DFT results

Cd1 Mg2 O6 Zn3 [#146] by DFT (PBEsol) → volume 12.4 Å³ per atom
NiAs-type SnCu [P63/mmc], (10-10) surface, 14.6 Å film by DFT-LDA → work function 4.36 eV
ZrSnN2Cl2 [C2/m], sheet, 1 layer by optB88-vdW → cleavage energy 0.31 J/m²
rock-salt AgCl, (001) slab, 5.5 Å film by r2SCAN meta-GGA → electron affinity 4.11 eV [experiment: AgCl (Fm-3m): electron affinity = 3 eV]